Computed values

## Co6Zr2B [Fm-3m], Cu(Co) center, 1 in 24
r2SCAN meta-GGA results
density of states within about 0.4 eV of the Fermi level: 0.413 states/eV per atom
spin polarisation near the Fermi level: -51.97 %
net spin moment of the cell: 9.451 μB
largest spin moment on one atom: 0.920 μB